Compound, Space group, System, Theory, Result
orthorhombic Al₂GaBAs₄, Pmm2, -, DFT-PBEsol, effective mass of electrons 0.20 m₀
TiTaMnNi, F-43m, -0.5% biaxial strain in the (001) plane, hybrid DFT (HSE06), calculated band gap 0.00 eV
tetragonal Hf₃ScTi₄Sb₄, I4mm, -, DFT (r2SCAN), ρ 8.617 g/cm³; average nearest-neighbor distance ⟨d_NN⟩ 2.837 Å; lattice constant a 5.568 Å; unit-cell edge length c 15.65 Å; mean bond length between the Sb site and its 9 nearest neighbours 2.873 Å
orthorhombic NbTaMo₄, Cmmm, -, hybrid DFT (HSE06), calculated band gap 0.00 eV
PtCu2, C2/m, -, hybrid DFT (HSE06), ΔE_f -0.18 eV atom⁻¹
Ca3Ag, P-6m2, -, MACE-MPA-0 (machine-learned potential), ΔE_f -0.09 eV atom⁻¹
orthorhombic BaAuInGa₂, Imm2, with the lattice vectors of BaZnInGa₂, DFT-PBEsol, electronic DOS in a window of about ±0.2 eV centered on the Fermi energy 0.392 states/eV per atom; intraband plasma frequency ω_p (isotropic average) 5.233 eV; direction-averaged ρλ 14.23 10⁻¹⁶ Ω m²
YHfB4, Immm, -, DFT (r2SCAN), ρ 7.862 g/cm³; average nearest-neighbor distance ⟨d_NN⟩ 2.104 Å; lattice constant a 3.209 Å; length of lattice vector b 5.577 Å; unit-cell edge length c 7.331 Å; mean bond length between the Hf site and its 12 nearest neighbours 2.605 Å